Q: What does DD-PBE0 on HSE06 geometries give for a substitutional zinc atom complexed with an iron interstitial in Si (charge 0, spin 2, about Cs symmetry, nucleus: Si with 4 Si at 2.36 to 2.41 Å and 1 Fe at 2.75 Å, 2.75 Å from the atom with the most spin)?
A: The local spin population from Voronoi analysis is 0.032 electrons.

Q: What does r²SCAN on HSE06 geometries give for an oxygen interstitial complexed with an oxygen interstitial in 4H-SiC (P6<sub>3</sub>mc, No. 186) (4H polytype, charge +1, spin 1/2, about Cs symmetry, nucleus: Si with 1 O at 1.71 Å and 3 C at 1.84 to 1.86 Å, 2.53 Å from the atom with the most spin) (remark: this charge is never the stable one)?
A: The local spin population from Voronoi analysis is 0.006 electrons.

Q: What does r²SCAN on HSE06 geometries give for nitrogen at the oxygen position complexed with nitrogen at the oxygen position in monoclinic HfO<sub>2</sub> (P2<sub>1</sub>/c, No. 14) (charge +3, spin 1/2, on the O site with 3 Hf at a mean 2.08 Å and the O site with 3 Hf at a mean 2.08 Å, about C1 symmetry, nucleus: Hf with 6 O at 2.03 to 2.23 Å and 1 N at 2.46 Å, 2.46 Å from the atom with the most spin)?
A: The local spin population from Voronoi analysis is 0.021 electrons.

Task: estimate the HSE06 hybrid DFT result for C on O's site next to C on O's site in alpha-quartz SiO2 (P3221) (charge -1, spin 1/2, about C1 symmetry, nucleus: Si with 3 O at 1.63 to 1.66 Å and 1 C at 1.81 Å, 1.81 Å from the atom with the most spin).
Answer: local spin population from Voronoi analysis 0.046 electrons, site-projected net spin of s character (PAW sphere) -0.001 electrons, integrated p spin density inside the atomic PAW sphere 0.008 electrons and N<sub>d</sub>↑ − N<sub>d</sub>↓ in the atom's PAW sphere 0.013 electrons

Q: What does PBEsol on HSE06 geometries give for a titanium interstitial in β-Si<sub>3</sub>N<sub>4</sub> (charge 0, spin 1, about Ci symmetry, nucleus: Si with 4 N at 1.73 to 1.74 Å, 3.47 Å from the atom with the most spin, mean of 2 alike, the higher in isotropic coupling's size of 2 such) (remark: this charge is never the stable one)?
A: The local spin population from Voronoi analysis is 0.011 electrons.

Q: What does HSE06 hybrid DFT give for a silicon vacancy in sinoite (Si<sub>2</sub>N<sub>2</sub>O) (charge -1, spin 1/2, about C1 symmetry, nucleus: Si with 2 O at 1.66 to 1.81 Å and 3 N at 1.81 to 2.01 Å, part of the defect, 3.55 Å from the atom with the most spin) (remark: this charge is never the stable one)?
A: The local spin population from Voronoi analysis is 0.000 electrons.

Q: What does HSE06 hybrid DFT give for a vacancy of Ge in zinc-blende SiGe (F-43m) (an ordered alloy, charge -2, spin 1, about D2d symmetry, nucleus: Ge with 4 Si at 2.41 to 2.51 Å, 2.51 Å from the atom with the most spin, mean of 4 alike) (remark: a lower, rearranged state exists; the state is in doubt)?
A: The local spin population from Voronoi analysis is 0.066 electrons, the site-projected net spin of s character (PAW sphere) is 0.010 electrons, the integrated p spin density inside the atomic PAW sphere is 0.027 electrons and the N<sub>d</sub>↑ − N<sub>d</sub>↓ in the atom's PAW sphere is 0.002 electrons.

Q: What does r²SCAN on HSE06 geometries give for interstitial H next to interstitial H in HfSiO4 (I41/amd) (charge -1, spin 1/2, about C2 symmetry, nucleus: Si with 4 O at 1.63 to 1.64 Å, 2.22 Å from the atom with the most spin, mean of 2 alike) (remark: this charge is never the stable one)?
A: The local spin population from Voronoi analysis is 0.004 electrons.